Compound; Case; Theory; Remark; Result
amorphous In-Ga mixed oxide with a molar In-to-Ga ratio of 1:1; "O atom (bonded to 4 In; 2.68 Å from the defect) at interstitial H (charge -1; as H on metal; nearest metals Ga at 1.6 Å, In at 1.8 Å, Ga at 3.3 Å, In at 3.3 Å and In at 3.5 Å)"; r²SCAN; "such values missed their lab check; a learned potential made the glass; usually not the lowest form at this charge; includes a lasting rearrangement of the glass"; "quadrupole coupling C_Q of ¹⁷O -2.12 MHz; field-gradient asymmetry η 0.33"
amorphous InGaZnO4 cooled from the melt at 270 K/ps; "O atom (bonded to 1 In, 1 Ga and 2 Zn; 3.71 Å from the defect) at an O vacancy holding one H (charge -1; as H on metal; the missing O was bonded to 2 In and 1 Ga; nearest metals In at 1.8 Å, Ga at 2.1 Å, In at 2.4 Å, In at 3.5 Å and Ga at 3.5 Å)"; r²SCAN; "such values missed their lab check; a learned potential made the glass; it may ionize in a larger cell; metals trap two of the electrons, and in HSE06 such forms are almost never as stable as charge +1; the sign means little, as η is near 1"; "quadrupole coupling C_Q of ¹⁷O -2.42 MHz; field-gradient asymmetry η 0.97"
amorphous In-Ga-Zn oxide (In:Ga:Zn = 3:1:1); "O atom (bonded to 4 In; 3.57 Å from the defect) at an O vacancy holding one H (charge -1; as H on metal; the missing O was bonded to 3 In and 1 Ga; nearest metals Ga at 1.4 Å, In at 2.0 Å, In at 2.5 Å, In at 3.6 Å and Ga at 3.9 Å)"; r²SCAN; "such values missed their lab check; a learned potential made the glass; metals trap two of the electrons, and in HSE06 such forms are almost never as stable as charge +1"; "quadrupole coupling C_Q of ¹⁷O -2.14 MHz; field-gradient asymmetry η 0.87"
non-crystalline In–Ga–Zn oxide with [In]:[Ga]:[Zn] = 10:1:1; "O atom (bonded to 2 In and 1 Ga; 3.94 Å from the defect) at an O vacancy holding one H (charge -1; as H on metal; the missing O was bonded to 3 In; nearest metals In at 2.1 Å, In at 2.2 Å, In at 2.3 Å, In at 2.6 Å and In at 3.6 Å)"; r²SCAN; "such values missed their lab check; a learned potential made the glass; it may ionize in a larger cell; metals trap two of the electrons, and in HSE06 such forms are almost never as stable as charge +1"; "quadrupole coupling C_Q of ¹⁷O 5.00 MHz; field-gradient asymmetry η 0.42"
non-crystalline In–Ga–Zn oxide with [In]:[Ga]:[Zn] = 1:4:1; "O atom (bonded to 1 In and 2 Ga; 3.71 Å from the defect) at interstitial H (charge -1; as H on metal; nearest metals Ga at 1.6 Å, Zn at 2.5 Å, Ga at 2.7 Å, In at 2.9 Å and In at 3.3 Å)"; LAK on r²SCAN geometries; "such values missed their lab check; a learned potential made the glass; usually not the lowest form at this charge"; quadrupole coupling C_Q of ¹⁷O 5.08 MHz
amorphous In-Ga oxide (In:Ga = 2:1); O atom (bonded to 2 In and 1 Ga at 1.80 to 2.19 Å), defect-free, quenched sample 1; r²SCAN with semicore states; "such values missed their lab check; a learned potential made the glass"; quadrupole coupling C_Q of ¹⁷O 5.04 MHz
amorphous In-Ga mixed oxide with a molar In-to-Ga ratio of 3:1; "O atom (bonded to 3 Ga; 3.66 Å from the defect) at interstitial H (charge +1; as a hydroxyl; nearest metals Ga at 2.4 Å, In at 2.5 Å, Ga at 2.5 Å, In at 2.6 Å and In at 3.3 Å)"; r²SCAN; "such values missed their lab check; a learned potential made the glass"; "quadrupole coupling C_Q of ¹⁷O 3.55 MHz; field-gradient asymmetry η 0.69"
amorphous In-Ga-Zn oxide (In:Ga:Zn = 1:2:1); "O atom (bonded to 1 In and 2 Ga; 3.68 Å from the defect) at interstitial H (charge +1; as a hydroxyl; nearest metals Ga at 2.3 Å, Zn at 2.4 Å, Ga at 2.5 Å, Zn at 2.7 Å and Ga at 2.9 Å)"; r²SCAN; "such values missed their lab check; a learned potential made the glass"; "quadrupole coupling C_Q of ¹⁷O 5.67 MHz; field-gradient asymmetry η 0.33"